Simulation summary

Compound; Space group; Functional; Result
BiGa2Se4; P4/nnc, no. 126; r²SCAN+rVV10; "effective mass of holes in the a–b plane 0.74 mₑ; c-axis hole mass mh,c 2.7 mₑ"
PbSnIBr3; Cmcm, no. 63; r²SCAN+rVV10; "hole eff. mass (b direction) 1.8 mₑ; hole mass along the a-axis 1.9 mₑ; c-axis hole mass mh,c 2.4 mₑ"
CuC8H16S4Br; I4, no. 79; r²SCAN+rVV10; effective mass of holes in the a–b plane 16 mₑ
C11H9NO2; P-1; r²SCAN+rVV10; "hole effective mass at 12° from [101] 2.9 mₑ; hole effective mass at 16° from [110] 11 mₑ; hole effective mass at 23° from [1−1−1] 24 mₑ"